{"formula": "180° domain wall on the (31-40) plane in wurtzite CdS", "case": "IDB*, kink density 1 per 3.5 cells, wall displacement via kink migration, ε_xx = ε_yy = +3% with z along the polar axis", "xc": "LDA on r2SCAN+rVV10 geometries", "remark": "not checked against measurements", "domain wall energy per unit area [mJ/m²]": 106, "domain-wall motion barrier per unit wall area [mJ/m²]": 38.0}
{"formula": "the reaction Cu(hfac)* → Cu* + hfac* on Cu(111)", "case": "hfac: hexafluoroacetylacetonate", "xc": "rev-vdW-DF2", "remark": "this method puts whole depositions too far uphill", "reaction energy with each species adsorbed separately [eV]": 0.62}